* fluorine-doped silicate glass (SiOF) with 7 at% F (Si₃₆F₈O₆₈ supercell), one HCl molecule, at one cell's bottleneck, in a ring of 11 Si and 11 O atoms, centred 2.2 Å from the nearest atom of the undisturbed glass, closest contact H to F 2.31 Å: r2SCAN+rVV10 (remark: not checked against measurements; the glass is a bond-switching model) barrier to permeation (highest point of the easiest path through the glass, relative to the free gas) 0.59 eV, barrier to diffusion (highest point of the easiest path through the glass, relative to the lowest site) 1.01 eV, zero-point correction to the barrier to permeation 0.06 eV